r2SCAN run on Hg2 Pb5 Pt3 Y5 (space group I-4m2, no. 119) finished: mean atomic volume = 26.3 Å^3/atom
r2SCAN+rVV10 run on Cl2 Tl1 (space group I-42m, no. 121) finished: mean atomic volume = 32.5 Å^3/atom